Computed values

GGA-PBEsol gives tetragonal SrAuZn3 in I4mm (remark: without LO-TO splitting) a highest-frequency Γ mode without LO–TO splitting of 175 cm⁻¹.
HSE predicts that WPd3In2 in P4/mmm (remark: without LO-TO splitting) has a highest-frequency Γ mode without LO–TO splitting of 178 cm⁻¹.
r²SCAN gives orthorhombic Fe2Pd4CuPt in Cmmm (pressurized to 12 GPa) (remark: without LO-TO splitting) a highest-frequency Γ mode without LO–TO splitting of 272 cm⁻¹.
GGA-PBEsol predicts that orthorhombic ordered GaP0.6As0.4 in Imm2 (remark: without LO-TO splitting) has a highest-frequency Γ mode without LO–TO splitting of 368 cm⁻¹.
GGA-PBEsol predicts that half-Heusler ScPdBi in F-43m (remark: without LO-TO splitting) has a highest-frequency Γ mode without LO–TO splitting of 197 cm⁻¹.
HSE predicts that orthorhombic TlInZnSiTe4 in I222 (remark: without LO-TO splitting) has a highest-frequency Γ mode without LO–TO splitting of 357 cm⁻¹.
HSE gives orthorhombic Ta2WSi6 in C222 (remark: without LO-TO splitting) a highest-frequency Γ mode without LO–TO splitting of 441 cm⁻¹.
GGA-PBEsol predicts that rhombohedral ordered Ge0.5Si5.5C in R3m (uniaxial [0001] strain of -0.8%) (remark: without LO-TO splitting) has a highest-frequency Γ mode without LO–TO splitting of 730 cm⁻¹.
r²SCAN gives γ-iron disilicide ((001) plane strained biaxially by +1.2%) (remark: without LO-TO splitting) a highest-frequency Γ mode without LO–TO splitting of 326 cm⁻¹.
GGA-PBEsol gives In5P2Sb3 in Imm2 (remark: without LO-TO splitting) a highest-frequency Γ mode without LO–TO splitting of 312 cm⁻¹.
GGA-PBEsol predicts that trigonal CuAsS in P-3m1 (remark: without LO-TO splitting) has a highest-frequency Γ mode without LO–TO splitting of 352 cm⁻¹.
HSE predicts that cubic Fe2PbO4 in Fd-3m (remark: not the ground state; without LO-TO splitting) has a highest-frequency Γ mode without LO–TO splitting of 641 cm⁻¹.
HSE predicts that cubic MnPd2In in Fm-3m (ε_biax = +1.5% in the (001) plane, all other strains zero) (remark: without LO-TO splitting) has a highest-frequency Γ mode without LO–TO splitting of 171 cm⁻¹.
SevenNet-l3i5 (machine-learned potential) predicts that Pr2Cu2GeSn in P-6m2 (remark: without LO-TO splitting) has a highest-frequency Γ mode without LO–TO splitting of 205 cm⁻¹.
GGA-PBEsol gives orthorhombic W3S8O in Cmmm (pressurized to 4 GPa) (remark: without LO-TO splitting) a highest-frequency Γ mode without LO–TO splitting of 572 cm⁻¹.
GGA-PBEsol gives FrKF2 in R-3m (-3.6% biaxial strain in the (0001) plane, other dimensions held) (remark: without LO-TO splitting) a highest-frequency Γ mode without LO–TO splitting of 265 cm⁻¹.